Calculated properties

* layered α-AlLiO₂: diffusion Monte Carlo on cohesion (with LDA's fixed nodes) cohesive energy by diffusion Monte Carlo 5.69 eV per atom